compound	case	method	remark	200 °C forward rate constant, log10(k/s⁻¹)	300 °C forward rate constant, log10(k/s⁻¹)	400 °C forward rate constant, log10(k/s⁻¹)	decadic logarithm of the reactive sticking coefficient at 300 °C in the absence of blocking by the layer
reaction Si$_{3}$H$_{8}$* → SiH$_{3}$SiH$_{2}$* + SiH$_{3}$* on Si-terminated tetragonal MoSi$_{2}$(112) precovered with 1.8 C$_{6}$H$_{6}$ per nm²	cell cross-section 1.65 nm^2	harmonic transition-state theory on optB88-vdW//rev-vdW-DF2	the same calculation in rev-vdW-DF2 missed its lab check on clean surfaces' barriers; only an estimate, as no saddle converged	1.9	3.5	4.7	-5.7